Calculated properties

When the band of the symmetric Si-O stretch of O bonded to Ga and Si (mixed with the bend of OH bonded to Ga and In; Ga-O stretch of O bonded to Ga and Si; one mode per cell) at the reacting site after the step O-H* + O-SiH3* → (O)2SiH2* + H2 (earlier: SiH3(NiPr2) binds at O-H and loses NiPr2 as HNiPr2) on a-InGaZnO$_{4}$ surface at a coverage of 6.9 OH/nm² (cell area 1.2 nm²) is calculated with rev-vdW-DF2 (remark: not checked against measurements; one small patch, and a learned potential made the glass; the product may have lower forms), the infrared intensity (per cell, field normal to the surface) is 94 km/mol.

When the reaction Co(tmeda)Cl2* → Co(CH3N(CH2)CH2CH2N(CH3)CH3)Cl2* + H* on Si-terminated CoSi2(111) precovered with 8.1 H per nm² (1.49 nm² cell, tmeda: tetramethylethylenediamine) is calculated with rev-vdW-DF2 (remark: this method missed its lab check on clean surfaces' barriers; the layer has a lower arrangement that the search missed; the barrier may be far too high, as the path may not begin at the reactant's lowest pose; the clean surface was searched harder than the layer; the clean surface's value is doubtful), the energy of the transition state less that on the clean surface, both relative to the gas is 0.93 eV.

We ran r2SCAN on an O atom (bonded to 2 In and 1 Zn; to 2 In and 2 Zn without the defect; 3.26 Å from the defect) at an O vacancy holding one H (charge -1; as H on metal; the missing O was bonded to 3 In and 2 Zn; nearest metals In at 1.8 Å, Zn at 2.1 Å, In at 2.3 Å, In at 2.8 Å and Zn at 2.9 Å) in In-Zn-O in the amorphous phase (In:Zn at. ratio 1:2) (remark: not checked against measurements; a learned potential made the glass; it may ionize in a larger cell; metals trap two of the electrons, and in HSE06 such forms are almost never as stable as charge +1; without the cell's charged background, about 0.2 eV higher per unit of positive charge; with the core hole its sign may differ) and found that its initial-state O 1s binding-energy shift (relative to its element's mean in the defect-free film) is -0.27 eV and its initial-state O 1s binding-energy shift (relative to the same atom without the defect) is -0.18 eV.

We ran HSE06 on r2SCAN geometries on an O atom (bonded to 1 In, 1 Ga and 1 Zn at 1.85 to 2.26 Å) in amorphous In-Ga-Zn oxide (In:Ga:Zn = 1:1:2) (defect-free, quenched sample 7) (remark: such values missed their lab check; a learned potential made the glass) and found that its quadrupole coupling C_Q of ¹⁷O is 4.69 MHz.

When a B atom (in BCl2; bonded to 2 Cl, and to 3 Cu of the surface) of the adsorbed product of the step BCl3 → BCl2* + Cl* on bare Cu(111) (coverage 1.14 per nm²) is calculated with PBEsol ΔSCF on r2SCAN+rVV10 geometries (remark: its lab check passed, but had no case like this; the product may have lower forms), the core-level B 1s binding energy (from the Fermi level, calibrated to one measured line) is 190.60 eV.

We ran HSE06 on r2SCAN geometries on C-substituted AlN (P63mc, Al-site dopant fraction 6.25%, dopant concentration 3.0×10²¹ cm⁻³) (neutral dopant superlattice, lattice fixed at the undoped r2SCAN value, C$_{s}$ site, without SOC) (remark: not checked against measurements) and found that its theoretical mean energy of the second-lowest majority-spin impurity band in the gap (above the valence band edge) is 2.99 eV, its theoretical bottom of the second-lowest majority-spin impurity band in the gap (above the valence band edge) is 2.83 eV, its theoretical top of the second-lowest majority-spin impurity band in the gap (above the valence band edge) is 3.10 eV, its filling of the second-lowest majority-spin impurity band in the gap is 100 %, its share on C of the second-lowest majority-spin impurity band in the gap is 48 % and its share on C's neighbors of the second-lowest majority-spin impurity band in the gap is 32 %.

We ran ωB97X-D3(BJ) on the gas-phase ligand exchange via proton transfer HfI$_{4}$ + HN(CH$_{3}$)$_{2}$ → Hf(N(CH$_{3}$)$_{2}$)I3 + HI and found that its Hf-I distance (reacting bond in the first reactant) is 2.64 Å, its Hf-I Mayer bond order (reacting bond in the first reactant) is 1.26, its Hirshfeld charge on the Hf in the first reactant is 0.39 e, its H-N distance (reacting bond in the second reactant) is 1.01 Å and its H-N Mayer bond order (reacting bond in the second reactant) is 0.98.

When aq. HO$_{2}$⁻ oxidation of Si(GeH$_{3}$)$_{2}$F-GeH$_{3}$ (Si-Ge bond, cluster model for SiGe) (stepwise oxidative pathway, 1 M etchant, 3 added explicit waters) is calculated with ωB97M-V/SMD//B3LYP-D4 (remark: this method missed its lab check; the change with temperature is unreliable; another of the molecules may react from a side branch more easily; ωB97M-V's barriers for Ge and SiGe are far above those from measured etch rates), the Gibbs energy barrier at 80 °C (largest rise from the reactants or any minimum reached first) is 34.7 kJ/mol and the log10 of the Eyring rate per bond in s⁻¹ (80 °C, 1 mol/L of etchant) is 7.7.

We ran RPBE//r2SCAN+rVV10 on the ligand transfer F* + Ga(NMe2)3 → NMe2* + GaF(NMe2)2, which hands NMe2 to a top Zr atom (originally bonded to 6 F) on β-ZrF4(100) (1.54 nm² cell) (remark: r2SCAN+rVV10 missed its lab check on barriers; a lower path may exist) and found that its activation barrier (from the adsorbed state) is 0.71 eV, its transition-state energy (relative to the separated reactants) is 0.81 eV and its reverse barrier (from the adsorbed products) is 0.12 eV.

When an ordered monolayer of the carboxylic acid C7HF5O2 (R-COOH → RCOO* + H*, R = pentafluorophenyl, H* on a surface anion) on unpassivated (110) face of rutile-structured SnO$_{2}$ is calculated with optB88-vdW on rev-vdW-DF2 geometries (remark: this kind of calculation missed its lab check; sensitive to the slab's thickness), the packing density with the lowest energy per molecule (out of 1.86, 2.33 and 3.11) is 1.86 molecules/nm².

We ran r2SCAN+rVV10 on La/Ta-codoped HfO$_{2}$ in the antipolar Pbca phase, 6.25 cation% La and 6.25 cation% Ta (epitaxial constraint: polar phase (001), biaxial strain -2%, orientation of lowest energy for this phase, 1 SQS, Hf$_{28}$La$_{2}$Ta$_{2}$O$_{64}$) and found that its volume per cation site is 33.49 Å³ and its mean in-plane stress (positive if tensile) is -0.1 GPa.

We ran r2SCAN on a missing oxygen atom with 2 added hydrogen atoms near the interface of o-Hf$_{0.5}$Zr$_{0.5}$O$_{2}$(100) on a-SiO$_{2}$ (3.0 Å from interface 1, on the orthorhombic Hf$_{0.5}$Zr$_{0.5}$O$_{2}$ side) (remark: one site in one model; one charge is only metastable; the same calculation in HSE06 missed its lab check) and found that its transition level above valence band of orthorhombic Hf0.5Zr0.5O2 (-1/-2) is 4.49 eV.

When a Zn atom (neighbours O at 1.95, 2.02 and 2.15 Å; H at 1.63 Å; nearest metal Zn at 3.09 Å; 1.63 Å from the defect) at two interstitial H from a split H2 (charge 0; as one H on metal and a hydroxyl; the metals nearest to either H are Zn at 1.6 Å, Zn at 1.7 Å, Zn at 2.5 Å, Zn at 2.5 Å and In at 2.7 Å) in In-Zn-O in the amorphous phase (In:Zn at. ratio 1:3) is calculated with LAK ΔSCF on r2SCAN geometries (remark: not checked against measurements; a learned potential made the glass; includes a lasting rearrangement of the glass), the core-level Zn 2p binding-energy shift (relative to its element's mean in the defect-free film) is 0.23 eV.

When free-standing GaN(110) film, zinc blende (F-43m), 10 cation layers (4.5 × 4.5 × 4.5 Å cell setting, 2×2 lateral supercell, uptake of 3 HF per 57 Å² of each surface) is calculated with r2SCAN+rVV10 (remark: not checked against measurements), the change from the bulk in the spacing between cation layers 1 and 2 (counted from the surface, mean of both faces) is -3.5 %, the change from the bulk in the spacing between cation layers 2 and 3 (counted from the surface, mean of both faces) is 0.8 %, the change from the bulk in the spacing between cation layers 3 and 4 (counted from the surface, mean of both faces) is -0.5 %, the change from the bulk in the spacing between cation layers 4 and 5 (counted from the surface, mean of both faces) is 0.1 % and the change from the bulk in the spacing between cation layers 5 and 6 (counted from the surface, mean of both faces) is -0.2 %.

When the vapor-phase ligand metathesis of MoHCl$_{3}$ with AlH$_{3}$ giving MoH$_{2}$Cl$_{2}$ and AlH$_{2}$Cl is calculated with r2SCAN-D4//ωB97X-D3(BJ) (remark: not checked against measurements), the reaction enthalpy at 298 K is -18.4 kJ/mol.

We ran B2GP-PLYP-D3(BJ)//ωB97X-D3(BJ) on the gas-phase dissociative ionization e⁻ + YCp2(SiH3) → YCp2⁺ + SiH3 + 2 e⁻ (remark: not checked against measurements) and found that its thermochemical threshold energy at 0 K is 7.58 eV.

When WOF$_{4}$(ads) on Si-terminated t-WSi$_{2}$(112) (Cl precoverage = 6.4 nm⁻²) (surface cell area 1.24 nm²) is calculated with rev-vdW-DF2 (remark: the surface itself rearranges; the layer has a lower arrangement that the search missed; may include a further rebuilding of the surface), the net Bader charge on the adsorbate is -0.09 e, the work function change on adsorption is 0.26 eV and the highest harmonic wavenumber of the adsorbate is 1029 cm-1.

We ran HSE06 on r2SCAN geometries on an O atom (bonded to 2 In and 1 Ga at 1.86 to 2.12 Å) in In-Ga-O in the amorphous phase (In:Ga at. ratio 3:1) (sample 7, generated by quenching, no defect introduced) (remark: such values missed their lab check; a learned potential made the glass) and found that its quadrupole coupling C_Q of ¹⁷O is 6.70 MHz.

We ran rev-vdW-DF2 on the reaction Ru(acac)2(CO)2* → Ru(CH3C(O)CHC(CH2)O)(acac)(CO)2* + H* on Ru(0001) precovered with 5.7 CO per nm² (1.59 nm² cell, acac: acetylacetonate) (remark: this method missed its lab check on clean surfaces' barriers) and found that its activation barrier from the adsorbed reactant is 0.01 eV and its energy of the transition state less that on the clean surface, both relative to the gas is -0.10 eV.

We ran rev-vdW-DF2 on CH$_{3}$O(ads) on I-precovered Mo(321) with an I areal density of 6.3 × 10^14 cm⁻² (surface cell area 1.11 nm²) and found that its shortest bond from adsorbate O to surface Mo is 2.05 Å, its C-H bond length within the adsorbate is 1.10 Å and its C-O bond length within the adsorbate is 1.43 Å.

We ran r2SCAN on HSE06 geometries on a magnesium dopant on a silicon site complexed with an interstitial oxygen atom in 4H-silicon carbide (4H polytype, charge -1, spin 1/2, on the quasi-cubic site of Si, about Cs symmetry, nucleus: Mg with 1 O at 1.94 Å and 4 C at 2.05 to 2.34 Å, part of the defect, 2.34 Å from the atom with the most spin) and found that its quadrupole coupling eQVzz/h of ²⁵Mg is 19.1 MHz and its net spin on the atom (in its Voronoi cell) is 0.018 electrons.

When SiH(CH$_{3}$)$_{3}$(a) → Si(CH$_{3}$)$_{3}$(a) + H(a) on Ir(111) precovered with 1.9 hexafluoroacetylacetonato ligands/nm² (1.61 nm² cell, hfac: hexafluoroacetylacetonate) is calculated with RPBE//rev-vdW-DF2 (remark: the reactant is unbound in this method, so this means little), the activation barrier from the adsorbed reactant is 0.10 eV.

When a parallel bilayer of MoGe2N4 sliding from AbBcBbA BcCaCcB to AbBcBbA CaAbAaC stacking (sites lettered from the bottom, anions in capitals) is calculated with r2SCAN+rVV10 (remark: this method missed its lab check), the width of a shear domain wall (Frenkel-Kontorova model) is 5.75 nm.

When the etch step F(g) → F (on the site's own Ge), with the surface's Ge-Ge parted (the first reaction of F• near the Ge-Ge chain bond of (*Ge)(*GeH)GeF2; once the site has reacted with 1 HF) on Ge(110) covered by 1 ML H (one per top Ge atom) (1.36 nm² surface cell) is calculated with r2SCAN+rVV10, the length of the new Ge-F bond in the product is 1.73 Å.